We ran DFT-r2SCAN on α-KB3H8 and found that its DOS effective mass md* of the conduction band is 4.1 m₀, its conduction-band effective DOS at 300 K is 2.1e+20 cm^-3, its energy separation to the next conduction band is 0.00 eV, its effective mass (holes) is 2.2 m₀, its hole DOS effective mass is 2.7 m₀ and its effective density of states for holes at T = 300 K is 1.1e+20 cm^-3.